First-principles data

1. HfO2 (space group Pca21), La on Hf's site next to Ta on Hf's site: HSE06 (remark: some electrons of La_Hf–Ta_Hf(-6) may be the host's own; La_Hf–Ta_Hf(-6) may not be converged; some electrons of Ta_Hf(-5) may be the host's own; Ta_Hf(-5) may not be converged) binding energy of the complex (positive if bound) for (La_{Hf}–Ta_{Hf})⁻⁶ formed from La_{Hf}⁻¹ + Ta_{Hf}⁻⁵ -0.28 eV